First-principles data

Crystal & Symmetry & Case & Theory & Remark & N(E) within ~0.4 eV of E$_F$ [states/eV per atom] \\
\hline
Ru$_6$In$_5$P & Immm, No. 71 & - & GGA-PBEsol & - & 0.790 \\
V$_2$GeO$_6$ & C2/m, No. 12 & nonmagnetic calculation & r²SCAN & doubtful: the average over energy may be far from the value at the Fermi level itself, and can even change the other way & 0.652 \\